Computed values

Sc4SiO8 (C2/m) / SevenNet-l3i5 (machine-learned potential) (remark: without LO-TO splitting) / top optical phonon: 856 cm⁻¹
Ti4TaV3Mn2 (Amm2) / DFT (r2SCAN) (remark: without LO-TO splitting) / top optical phonon: 318 cm⁻¹
Sr4Ir4AlCdSi2 (I4mm) / DFT (PBEsol) (remark: without LO-TO splitting) / top optical phonon: 386 cm⁻¹
HfSeTe (P-3m1) / HSE06+D3(BJ) (remark: without LO-TO splitting) / top optical phonon: 228 cm⁻¹
SrBaCu2As2 (P-3m1) / DFT (PBEsol) (remark: without LO-TO splitting) / top optical phonon: 197 cm⁻¹
BaSrAgBi (F-43m), under 2 GPa / PET-OMat-S (machine-learned potential) (remark: without LO-TO splitting) / top optical phonon: 100 cm⁻¹
Ga5AlN2P4 (P3m1), -0.8% biaxial strain in the (11-20) plane / PET-OMat-S+D3(BJ) (machine-learned potential) (remark: without LO-TO splitting) / top optical phonon: 615 cm⁻¹
CuGa7 (Fm-3m) / DFT (PBEsol) (remark: without LO-TO splitting) / top optical phonon: 181 cm⁻¹
CsRbLi2ZrSe4 (P2) / DFT (r2SCAN) (remark: without LO-TO splitting) / top optical phonon: 403 cm⁻¹
NiAgIn4 (P4/mmm) / DFT (LDA) (remark: without LO-TO splitting) / top optical phonon: 200 cm⁻¹
hcp Co / DFT (r2SCAN) (remark: doubtful: the result may have an error that comes from the set-up or the analysis; without LO-TO splitting) / top optical phonon: 121 cm⁻¹
Zn2ZrO4 (Pbam) / PET-MAD-S 1.6 (machine-learned potential) (remark: without LO-TO splitting) / top optical phonon: 693 cm⁻¹
CsBa2O6At (R-3), on the lattice of RbBa2O6At / HISS (remark: without LO-TO splitting) / top optical phonon: 728 cm⁻¹
CsRb2P (Fm-3m) / HSE12s (remark: without LO-TO splitting) / top optical phonon: 106 cm⁻¹
In2Al2NP3 (Pmm2) / rVV10 (remark: without LO-TO splitting) / top optical phonon: 613 cm⁻¹
Zn5SnSi (P4/mmm) / SevenNet-0 (machine-learned potential) (remark: without LO-TO splitting) / top optical phonon: 214 cm⁻¹
HgZn4Te5 (I-4m2), at 2 GPa / Stillinger-Weber (force field) (remark: without LO-TO splitting) / top optical phonon: 285 cm⁻¹
Sc2RhZn (P4/mmm) / MACE-MPA-0 (machine-learned potential) (remark: without LO-TO splitting) / top optical phonon: 198 cm⁻¹
In3AlO6 (R3) / DFT (PBEsol) (remark: without LO-TO splitting) / top optical phonon: 627 cm⁻¹
Ca2Sn3Al (Cm) / MACE-MPA-0 (machine-learned potential) (remark: without LO-TO splitting) / top optical phonon: 207 cm⁻¹
NbInSn (Cmcm), at the lattice parameters of ZrInSn / DFT (PBEsol) (remark: without LO-TO splitting) / top optical phonon: 181 cm⁻¹
TeI3 (Cm) / HSE06+D3 (remark: without LO-TO splitting) / top optical phonon: 189 cm⁻¹
Ni3PdC (Pm-3m) / MACE-MPA-0 (machine-learned potential) (remark: without LO-TO splitting) / top optical phonon: 487 cm⁻¹
MgZnO2 (Cmmm), (001) in-plane biaxial strain of +1.5% / DFT (PBEsol) (remark: without LO-TO splitting) / top optical phonon: 585 cm⁻¹